DFT results

Calculations on Bi3SbSe3 in P2_1/m, #11 with PET-OMAD-S (machine-learned potential) yield a formation energy of -0.20 eV per atom. Calculations on C6H6F8O6 in C2/c, #15 (at 2 GPa) with HSE06+D3(BJ) yield a theoretical band gap of 6.48 eV. With r²SCAN, we obtain for B2 AlPd (on the lattice of PdGa) a density of states within about 0.2 eV of the Fermi level of 0.305 states/eV per atom, a mean Fermi velocity of 10.28 10⁵ m/s, a shear modulus (Hill average) of 53.55 GPa, a Young's modulus (Hill average) of 143.7 GPa, an elastic constant C11 of 188.7 GPa and an elastic constant C12 of 132.8 GPa. With DFT-LDA, we obtain for TiTa4Fe5 in P4/mmm (+2.4% biaxial strain in the (001) plane) a density of states within about 0.2 eV of the Fermi level of 0.898 states/eV per atom, a spin polarisation near the Fermi level of 63.20 % and a largest spin moment on one atom of 0.974 μB. With HSE12s, we obtain for ZrCo2Si2 in I4/mmm, #139 (-3% uniaxial strain along [100], other dimensions held) a density of states within about 0.2 eV of the Fermi level of 0.273 states/eV per atom. With r2SCAN+rVV10, we obtain for Sn3SSeTe in C2, #5 (C2 order with 71% unlike pairs) (remark: doubtful: it includes the strain energy of another functional's geometry) a formation energy of -0.37 eV per atom. With r2SCAN+rVV10, we obtain for CS2 in Cmce, #64 a volume of 25.1 Å³ per atom. Calculations on RuHfGe in Pnma, #62 (+0.5% biaxial strain in the (100) plane) with GGA-PBEsol yield a density of states within about 0.4 eV of the Fermi level of 0.451 states/eV per atom, an energy relative to the unstrained cell of 0.859 meV/atom and a mean in-plane stress, positive in tension of 1.813 GPa. With r²SCAN, we obtain for InFe2Ti2 in P4/mbm, #127 (remark: doubtful) a formation energy of -0.11 eV per atom. Calculations on PdCd2Ba in Cmcm, #63 with GGA-PBEsol yield a volume of 25.1 Å³ per atom. With r2SCAN+rVV10, we obtain for Ba2NiAl in R3m (remark: doubtful: it includes the strain energy of another functional's geometry) a formation energy of -0.10 eV per atom. Calculations on AlIn5P6 in Pm, #6 (on the lattice of In5AlAs6) with BEEF-vdW (remark: doubtful: the gap is so narrow that the bands may be crossed or inverted) yield a theoretical smallest direct gap of 0.065 eV.